Simulation summary

When the (10-10) facet of Ca-Ga compound CaGa2 [P6_3/mmc] (film thickness 11.7 Å) is calculated with PET-OMat-S (machine-learned potential) (remark: doubtful: the cells may differ in a second way, such as a distortion that only some of them made, so their differences needn't come from the stated change), the surface energy γ is 1.0 J/m2.
Measurements on PbS (Fm-3m) find an electron affinity of 4.6 eV (300 K). We ran PBEsol on the (001) facet of galena (lead sulphide) [Fm-3m] (film thickness 11.8 Å) and found that its conduction band minimum below the vacuum level is 3.3 eV.